Calculations on an antimony-on-selenium substitution (site 4 of 4) in ordered W0.75Mo0.25Se2 (No. 187) (1 out of 24) with HSE06+D3(BJ) (remark: doubtful: it includes the strain energy of another functional's geometry) yield a substitution energy E_sub of 2.45 eV.

Calculations on Sc substituting for La in LaSb5O12 (R-3m) (1 in 4) with optB88-vdW (remark: doubtful: it includes the strain energy of another functional's geometry) yield a substitution energy E_sub of 2.41 eV.

With PBEsol, we obtain for a palladium-on-germanium substitution (site 1 of 2) in ZrTiGe2O8 (No. 3) (1 out of 4) a substitution energy E_sub of 4.24 eV.

With PET-OMat-S (machine-learned potential), we obtain for a zinc-on-gallium substitution (site 2 of 3) in gallium aluminum antimonide (Ga5AlSb6) (No. 25) (1 out of 10) a substitution energy E_sub of 0.28 eV.

With HSE06, we obtain for a tin-on-hafnium substitution in hafnium tantalum nitride (HfTa2N) (No. 129) (1 out of 8) a substitution energy E_sub of 5.45 eV.

With optB88-vdW, we obtain for a hafnium-on-aluminum substitution (site 2 of 2) in D022 VAl3 (No. 139) (1 out of 27) (remark: doubtful: it includes the strain energy of another functional's geometry) a substitution energy E_sub of 1.38 eV.

Calculations on Bi substituting for Mg in MgCd2HgS4 (Pm) (1 in 4) with PBEsol yield a substitution energy E_sub of 3.61 eV.

Calculations on a hafnium-on-tantalum substitution (4-fold site) in Ta5B2Ge (No. 69) (1 out of 20) with PBEsol yield a substitution energy E_sub of 0.85 eV.

With OFR2, we obtain for a scandium-on-niobium substitution in L12 NbRu3 (No. 221) (1 out of 8) (remark: doubtful: it includes the strain energy of another functional's geometry) a substitution energy E_sub of 0.47 eV.

Calculations on Sn substituting for Zr (site 1 of 2) in Hf3Zr2Se6Te4 (P3m1) (1 in 6) with PBEsol (remark: doubtful: it includes the strain energy of another functional's geometry) yield a substitution energy E_sub of 3.28 eV.

With PBEsol, we obtain for a manganese-on-titanium substitution in intermetallic TiTaCr4 (No. 216) (1 out of 4) a substitution energy E_sub of 1.37 eV.

Calculations on O substituting for N (site 2 of 2) in Ga7N2P3As2 (P1) (1 in 4) with PBEsol yield a substitution energy E_sub of -1.81 eV.

Calculations on a copper-on-chromium substitution (site 1 of 2) in chromium carbide (Cr3C2) (No. 63) (1 out of 18) with PBEsol yield a substitution energy E_sub of 2.24 eV.

With AM05, we obtain for N substituting for O in La2BiO2 (I4/mmm) (1 in 10) (remark: doubtful: it includes the strain energy of another functional's geometry) a substitution energy E_sub of 3.87 eV.

Calculations on a lutetium-on-strontium substitution in tetragonal perovskite SrHfO3 (1 out of 6) with r2SCAN (remark: doubtful: the cell's symmetry or starting geometry may have kept it from a lower structure) yield a substitution energy E_sub of 2.61 eV.

With TM, we obtain for a lithium-on-silver substitution (13-fold site) in intermetallic TiAg2Cu3Al4 (No. 8) (1 out of 6) (remark: doubtful: it includes the strain energy of another functional's geometry) a substitution energy E_sub of -0.24 eV.

With PBEsol, we obtain for F substituting for O (next to 2 Pt and 1 Ti) in TiPtO4 (I41md) (1 in 24) a substitution energy E_sub of 0.05 eV.

With vdW-DF-cx, we obtain for Br substituting for S in ZrS (P4/nmm) (1 in 16) (remark: doubtful: it includes the strain energy of another functional's geometry) a substitution energy E_sub of 2.05 eV.

Calculations on a silver-on-ruthenium substitution in strontium ruthenium iridium silicide (SrRuIrSi2) (No. 119) (1 out of 5) with PBEsol yield a substitution energy E_sub of 1.39 eV.

Calculations on a hafnium-on-zirconium substitution (site 1 of 2) in zirconium nickel silicide (ZrNiSi) (No. 44) (1 out of 8) with PBEsol yield a substitution energy E_sub of 0.14 eV.

Calculations on a calcium-on-magnesium substitution in intermetallic MgSc3Ir2 (No. 123) (1 out of 4) with optB88-vdW (remark: doubtful: it includes the strain energy of another functional's geometry) yield a substitution energy E_sub of 0.68 eV.

With vdW-DF-cx, we obtain for a platinum-on-niobium substitution in C15 NbCr2 (No. 227) (1 out of 8) (remark: doubtful: it includes the strain energy of another functional's geometry) a substitution energy E_sub of -0.44 eV.

With vdW-DF-cx, we obtain for a zirconium-on-yttrium substitution in intermetallic Mg3Y3Ir2Zn (No. 157) (1 out of 9) (remark: doubtful: it includes the strain energy of another functional's geometry) a substitution energy E_sub of 0.45 eV.

Calculations on a lithium-on-gallium substitution in wurtzite GaP (1 out of 18) with BEEF-vdW (remark: doubtful) yield a substitution energy E_sub of 1.63 eV.